| compound | symmetry | case | functional | energy cost of the most favourable interchange of two atoms of different species [eV] |
|---|---|---|---|---|
| Ag2TeBr6 | P21/c | elements: metals | r2SCAN+rVV10 | 1.25 |
| SbAs₃Te₆ | P2₁/m | - | r2SCAN+rVV10 | 0.08 |
| CuScS₂ | P3m1 | - | HSE | 1.71 |
| ordered Ga₀.₅Al₀.₅P | P4̄m2 | - | r²SCAN | -0.01 |